{"compound": "the gas-phase reaction SiBr3N(CH3)2 → SiBr3NCH3 + CH3", "method": "a collision-limit estimate on r2SCAN-D4//PBE0-D3(BJ) with Lindemann falloff", "remark": "not checked against measurements", "log10 of an upper bound on the rate constant in s⁻¹ (300 °C, in 100 Pa of N2)": -9.7}
{"compound": "gas-phase reaction CH2CCO → CH2C + CO", "method": "a collision-limit estimate on ωB97M(2)//PBE0-D3(BJ) with Lindemann falloff", "remark": "not checked against measurements", "log10 of an upper bound on the rate constant in s⁻¹ (300 °C, in 100 Pa of N2)": -2.2}
{"compound": "gas-phase reaction O3 → O2 + O", "method": "a collision-limit estimate on ωB97M(2)//PBE0-D3(BJ) with Lindemann falloff", "remark": "not checked against measurements", "log10 of an upper bound on the rate constant in s⁻¹ (300 °C, in 100 Pa of N2)": 1.6}
{"compound": "the gas-phase reaction CH3CHCO → CH3CH + CO", "method": "a collision-limit estimate on PBE0-D3(BJ) with Lindemann falloff", "remark": "not checked against measurements; the products need a change of spin", "log10 of an upper bound on the rate constant in s⁻¹ (300 °C, in 100 Pa of N2)": -12.6}
{"compound": "the gas-phase reaction Ru(Me-amd)2(CO)2 → Ru(Me-amd)2(CO) + CO", "system": "Me-amd: N,N'-dimethylacetamidinate", "method": "a collision-limit estimate on r2SCAN-D4//PBE0-D3(BJ) with Lindemann falloff", "remark": "not checked against measurements", "log10 of an upper bound on the rate constant in s⁻¹ (300 °C, in 100 Pa of N2)": 0.6}
{"compound": "gas-phase reaction CH2C(NH2)NH2 → CH2C(NH)NH2 + H", "method": "a collision-limit estimate on ωB97M-V//PBE0-D3(BJ) with Lindemann falloff", "remark": "not checked against measurements", "log10 of an upper bound on the rate constant in s⁻¹ (300 °C, in 100 Pa of N2)": -15.7}
{"compound": "the gas-phase reaction SiCl3CH2CHCH2 → CH2CHCH2 + SiCl3", "method": "a collision-limit estimate on CCSD(T)//PBE0-D3(BJ) with Lindemann falloff", "remark": "not checked against measurements; the program warned about an electronic state", "log10 of an upper bound on the rate constant in s⁻¹ (300 °C, in 100 Pa of N2)": -10.9}
{"compound": "gas-phase reaction Si(CH3)3(OCH(CH2N(CH3)2)(CH3)) → Si(CH3)3(OCHCH3) + CH3N(CH2)CH3", "method": "a collision-limit estimate on ωB97M-V//PBE0-D3(BJ) with Lindemann falloff", "remark": "not checked against measurements", "log10 of an upper bound on the rate constant in s⁻¹ (300 °C, in 100 Pa of N2)": -7.6}
{"compound": "gas-phase reaction RuOF2 → RuOF + F", "method": "a collision-limit estimate on ωB97M(2)//PBE0-D3(BJ) with Lindemann falloff", "remark": "not checked against measurements; a ground state's spin is unsure", "log10 of an upper bound on the rate constant in s⁻¹ (300 °C, in 100 Pa of N2)": -23.9}
{"compound": "the gas-phase reaction HfF3 → HfF2 + F", "method": "a collision-limit estimate on ωB97M(2)//PBE0-D3(BJ) with Lindemann falloff", "remark": "not checked against measurements", "log10 of an upper bound on the rate constant in s⁻¹ (300 °C, in 100 Pa of N2)": -44.0}
{"compound": "the gas-phase reaction Ru(C2H5)Cp(CO)2 → Ru(C2H5)(CO)2 + Cp", "method": "a collision-limit estimate on ωB97M(2)//PBE0-D3(BJ) with Lindemann falloff", "remark": "not checked against measurements; far from the other functionals", "log10 of an upper bound on the rate constant in s⁻¹ (300 °C, in 100 Pa of N2)": -17.2}
{"compound": "gas-phase reaction tmeda → 2 CH3N(CH2)CH3", "system": "tmeda: tetramethylethylenediamine", "method": "a collision-limit estimate on ωB97M-V//PBE0-D3(BJ) with Lindemann falloff", "remark": "not checked against measurements", "log10 of an upper bound on the rate constant in s⁻¹ (300 °C, in 100 Pa of N2)": -5.9}
{"compound": "gas-phase reaction Al(CH3)I2 → AlI2 + CH3", "method": "a collision-limit estimate on ωB97M(2)//PBE0-D3(BJ) with Lindemann falloff", "remark": "not checked against measurements", "log10 of an upper bound on the rate constant in s⁻¹ (300 °C, in 100 Pa of N2)": -13.2}
{"compound": "gas-phase reaction cyclo[CH(SiH3)CHCHCHCH] → Cp + SiH3", "method": "a collision-limit estimate on PBE0-D3(BJ) with Lindemann falloff", "remark": "not checked against measurements", "log10 of an upper bound on the rate constant in s⁻¹ (300 °C, in 100 Pa of N2)": -7.1}
{"compound": "the gas-phase reaction CH2CHNCH2 → CH2CH + CH2N", "method": "a collision-limit estimate on ωB97M-V//PBE0-D3(BJ) with Lindemann falloff", "remark": "not checked against measurements", "log10 of an upper bound on the rate constant in s⁻¹ (300 °C, in 100 Pa of N2)": -14.6}
{"compound": "gas-phase reaction RhF5 → RhF4 + F", "method": "a collision-limit estimate on ωB97M(2)//PBE0-D3(BJ) with Lindemann falloff", "remark": "not checked against measurements", "log10 of an upper bound on the rate constant in s⁻¹ (300 °C, in 100 Pa of N2)": 0.8}
{"compound": "gas-phase reaction AlH2(iPr-amd) → AlH2(CH3) + CH3CH(CH3)NCNCH(CH3)CH3", "system": "iPr-amd: N,N'-diisopropylacetamidinate", "method": "transition-state theory on PBE0-D3(BJ) with Lindemann falloff", "remark": "the same calculation in ωB97M-V missed its lab check on main-group rates; the saddle lies below the separated products; a bond opens before this saddle, over an unknown barrier", "log10 of an upper bound on the rate constant in s⁻¹ (300 °C, in 100 Pa of N2)": -9.0}
{"compound": "the gas-phase reaction HfCp2Cl2 → HfCp2Cl + Cl", "method": "a collision-limit estimate on ωB97M(2)//PBE0-D3(BJ) with Lindemann falloff", "remark": "not checked against measurements", "log10 of an upper bound on the rate constant in s⁻¹ (300 °C, in 100 Pa of N2)": -24.2}
{"compound": "gas-phase reaction Al(N(CH3)2)2(dmap) → Al(N(CH3)2)2 + dmap", "system": "dmap: 1-dimethylamino-2-propoxide", "method": "a collision-limit estimate on ωB97M(2)//PBE0-D3(BJ) with Lindemann falloff", "remark": "not checked against measurements", "log10 of an upper bound on the rate constant in s⁻¹ (300 °C, in 100 Pa of N2)": -30.4}
{"compound": "gas-phase reaction Ir(acac)(CO)2 → Ir(CO)2 + acac", "system": "acac: acetylacetonate", "method": "a collision-limit estimate on ωB97M(2)//PBE0-D3(BJ) with Lindemann falloff", "remark": "not checked against measurements; spin-orbit coupling is treated only roughly", "log10 of an upper bound on the rate constant in s⁻¹ (300 °C, in 100 Pa of N2)": -20.9}
{"compound": "gas-phase reaction CF2CO → CF2 + CO", "method": "a collision-limit estimate on r2SCAN-D4//PBE0-D3(BJ) with Lindemann falloff", "remark": "not checked against measurements", "log10 of an upper bound on the rate constant in s⁻¹ (300 °C, in 100 Pa of N2)": 5.1}
{"compound": "gas-phase reaction Ni(acac)2 → Ni(acac)(CH3) + CH3C(O)CHCO", "system": "acac: acetylacetonate", "method": "transition-state theory on ωB97M-V//PBE0-D3(BJ) with Lindemann falloff", "remark": "this method missed its lab check on main-group rates; the saddle lies below the separated products; unsure, as CCSD(T) disagrees; spin-contaminated; a ground state's spin is unsure; a bond opens before this saddle, over an unknown barrier; the products need a change of spin", "log10 of an upper bound on the rate constant in s⁻¹ (300 °C, in 100 Pa of N2)": -6.0}
{"compound": "gas-phase reaction Al(N(CH3)2)2(CH3) → Al(N(CH3)2)(CH3) + N(CH3)2", "method": "a collision-limit estimate on ωB97M(2)//PBE0-D3(BJ) with Lindemann falloff", "remark": "not checked against measurements", "log10 of an upper bound on the rate constant in s⁻¹ (300 °C, in 100 Pa of N2)": -15.7}
{"compound": "gas-phase reaction CoH(PF3)4 → Co(PF3)4 + H", "method": "a collision-limit estimate on ωB97M(2)//PBE0-D3(BJ) with Lindemann falloff", "remark": "not checked against measurements; far from the other functionals", "log10 of an upper bound on the rate constant in s⁻¹ (300 °C, in 100 Pa of N2)": -14.6}